First-principles data

compound; space group; system; method; binding energy from the valence band top [eV]
rhombohedral BiFeO3; R3c; Fe 2p3/2 core level; r²SCAN+U; 711.35